According to PET-OMAD-S (machine-learned potential), Ti replacing Hf in tetragonal Hf2Ga2Al (P4/mbm, No. 127) (1 out of 16) has a ΔE_sub of 0.22 eV.
At the r2SCAN level, In replacing Hf (site 2 of 2) in tetragonal Ba4Hf3S10 (I4/mmm, No. 139) (1 out of 6) (remark: doubtful: the moment doesn't fit the electron count, so bands are partly filled on this k-mesh) shows a total spin moment ms of the cell of 0.745 μB and a highest spin moment of any atom of 0.055 μB.
According to HSE03, monoclinic Mg8Sn2Se5STe4 (Pm, No. 6) has a theoretical Eg of 0.70 eV.
According to LDA, rhombohedral KAgF6 (R-3m, No. 166) (remark: doubtful) has a conduction-band effective mass of 1.88 m0.